Calculated properties

r²SCAN run on manganese nickel germanide (Mn₂Ni₉Ge) (space group P4/mmm) finished: electrons per atom (filled shells, Ge 4p) = 3.2, band centre from the Fermi level (filled shells, Ge 4p) = -4.97 eV
r²SCAN run on palladium copper germanide (Pd₈CuGe₂) (space group Immm) finished: electrons per atom (filled shells, Ge 4p) = 2.6, band centre from the Fermi level (filled shells, Ge 4p) = -4.34 eV